{"formula": "hydroxylated α-quartz SiO2(0001) with 9.7 geminal Si–OH per nm²", "case": "band of the bend of OH bonded to Si (the higher in wavenumber of 2 such; one mode per cell) at the reacting site after the step O-H* + SiMe3(NMe2) → O-SiMe3* + HNMe2, cell area 1.4 nm²", "xc": "r²SCAN+rVV10", "remark": "not checked against measurements; the product may have lower forms", "out-of-plane IR intensity per cell [km/mol]": 4.9}
{"formula": "Au(111) (clean)", "case": "band of the umbrella of CH3 bonded to N (one mode per cell) at the reacting site after the step SiMe3(NMe2) → SiMe3* + NMe2*, cell area 1.2 nm²", "xc": "r²SCAN+rVV10", "remark": "not checked against measurements; the real surface's full reconstruction is left out; the product may have lower forms", "out-of-plane IR intensity per cell [km/mol]": 0.0}
{"formula": "H-passivated Si(001)-2×1", "case": "band of the bend of SiH bonded to three Si (2 modes per cell) at the reacting site before the step H* + H* → H2(g) (at neighbouring atoms of two dimers in one row (Si-H and Sn-H)), cell area 2.4 nm²", "xc": "DFT (PBEsol)", "remark": "not checked against measurements; rough, from few k-points", "in-plane IR intensity per cell (x + y) [km/mol]": 810}
{"formula": "hydroxylated α-Al2O3(1-102) slab bearing 4.1 terminal and 4.1 bridged OH per square nanometer of surface", "case": "band of the O-H stretch of OH bonded to three Al (one mode per cell) at the reacting site after the step O-H* + HfCl4 → O-HfCl3* + HCl, cell area 1.2 nm²", "xc": "r²SCAN+rVV10", "remark": "not checked against measurements; the product may have lower forms", "out-of-plane IR intensity per cell [km/mol]": 11}
{"formula": "amorphous InGaZnO4 surface model (OH coverage = 6.9 nm⁻²)", "case": "band of the Ga-O stretch of O bonded to Ga and Mo (mixed with the Mo-O stretch of O bonded to Ga and Mo; one mode per cell) at the reacting site after the step O-H* + MoO2Cl2 → O-MoO2Cl* + HCl, cell area 1.2 nm²", "xc": "r²SCAN+rVV10", "remark": "not checked against measurements; one small patch, and a learned potential made the glass; the product may have lower forms; less sure, as it couples to atoms that were held", "out-of-plane IR intensity per cell [km/mol]": 5.3}
{"formula": "(10-10) surface of β-Si3N4 bearing 4.5 NH2 and 4.5 NH per square nanometer", "case": "band of the symmetric N-H stretch of hydrogen-bonded NH2 bonded to Si (6 modes per cell) at the reacting site before the step N-H* + HfCl4 → N-HfCl3* + HCl, cell area 1.3 nm²", "xc": "DFT (PBEsol)", "remark": "not checked against measurements", "out-of-plane IR intensity per cell [km/mol]": 14}
{"formula": "hydroxylated (-111) face of monoclinic-phase HfO2 with singly coordinated OH at 2.3 nm⁻² and bridging OH at 2.3 nm⁻²", "case": "band of the C-H stretch of CH bonded to two C and Ru (5 modes per cell) at the reacting site after the step O-H* + RuCp2 → O-Ru(C5H5)* + CpH, cell area 1.3 nm²", "xc": "r²SCAN+rVV10", "remark": "not checked against measurements; the product may have lower forms", "out-of-plane IR intensity per cell [km/mol]": 2.1}
{"formula": "Ag(111) (clean)", "case": "band of the antisymmetric deformation of CH3 bonded to N (mixed with the antisymmetric deformation of CH3 bonded to Si; the lower in wavenumber of 2 such; 2 modes per cell) at the reacting site after the step SiMe3(NMe2) → SiMe3* + NMe2*, cell area 1.2 nm²", "xc": "rev-vdW-DF2", "remark": "not checked against measurements; the product may have lower forms", "out-of-plane IR intensity per cell [km/mol]": 0.8}
{"formula": "O/Ir(111) at θ = 1/4 ML, fcc hollow sites, (2×2)", "case": "band of the twist of CH2 bonded to C and Ir (mixed with the twist of CH2 bonded to two C; wag of CH2 bonded to C and Ir; one mode per cell) at the reacting site after the step Ru(EtCp)2 → C14H17Ru* + H* (Ru(EtCp)2 dissociates at a C-H bond of an ethyl's CH3), cell area 1.0 nm²", "xc": "r²SCAN+rVV10", "remark": "not checked against measurements; the product may have lower forms", "out-of-plane IR intensity per cell [km/mol]": 0.5}
{"formula": "bare Ru(0001)", "case": "band of the symmetric Mo-Cl stretch of Cl bonded to Mo and Ru (one mode per cell) at the reacting site after the step MoCl3* → MoCl2* + Cl* (earlier: MoCl5 dissociates at its bond to Cl, then the fragment gives Cl to the face), 1.0 nm² cell", "xc": "DFT (PBEsol)", "remark": "not checked against measurements; other bonds also changed, which the equation doesn't show; the product may have lower forms", "out-of-plane IR intensity per cell [km/mol]": 1.9}
{"formula": "hydroxyl-covered (0001) facet of hexagonal-phase La2O3 (10.0 OH/nm²)", "case": "band of the bend of OH bonded to Hf and two La (the 2nd highest in wavenumber of 3 such; one mode per cell) at the reacting site before the step O-H* + O-HfCl3* → (O)2HfCl2* + HCl (earlier: HfCl4 binds at O-H and loses Cl as HCl), cell area 1.2 nm²", "xc": "r²SCAN+rVV10", "remark": "not checked against measurements; one of several forms of this termination", "out-of-plane IR intensity per cell [km/mol]": 15}
{"formula": "Mo(110) (clean)", "case": "band of the Si-H stretch of SiH bonded to four Mo (one mode per cell) at the reacting site after the step SiH2* → SiH* + H* (earlier: SiH4 dissociates at its bond to H, then the fragment gives H to the face), cell area 1.1 nm²", "xc": "DFT (PBEsol)", "remark": "not checked against measurements; the product may have lower forms", "out-of-plane IR intensity per cell [km/mol]": 28}
{"formula": "hydroxyl-covered monoclinic ZrO2(-111) with 4.5 bridged OH groups per nm²", "case": "band of the Zr-O stretch of O bonded to Hf and Zr (mixed with the antisymmetric Zr-O stretch of O bonded to Hf and three Zr; one mode per cell) at the reacting site after the step O-HfCl3* + H2O → O-HfCl2(OH)* + HCl (earlier: HfCl4 binds at O-H and loses Cl as HCl), cell area 1.3 nm²", "xc": "rev-vdW-DF2", "remark": "not checked against measurements; the product may have lower forms; less sure, as it couples to atoms that were held", "out-of-plane IR intensity per cell [km/mol]": 13}